Simulation summary

chalcopyrite ZnGeAs2 (I-42d) by r2SCAN meta-GGA -> lowest ω_opt(Γ) (< 0 if imaginary) 74.74 1/cm, mean κ_lat (T = 300 K) 19.72 W m-1 K-1, lattice thermal conductivity κ⊥ (normal to c) at 300 K 19.21 W m-1 K-1, c-axis lattice thermal conductivity at 300 K 20.73 W m-1 K-1, lattice thermal conductivity (κxx + κyy + κzz)/3 at 300 K with one isotope per element 20.36 W m-1 K-1; vs observed: thermal conductivity = 0.11 W/(cm K) (300 K)
Ba2NbO6Zr (Fm-3m, cubic) by DFT-LDA -> formation enthalpy -3.5 eV/atom
Cd4SSeTe2 (P-42m, tetragonal) by r2SCAN meta-GGA -> lowest ω_opt(Γ) (< 0 if imaginary) 39.41 1/cm
AuSc2Zn (P4/mmm, tetragonal) by MACE-MPA-0 (machine-learned potential) (remark: without LO-TO splitting) -> highest-frequency Γ mode without LO–TO splitting 179 1/cm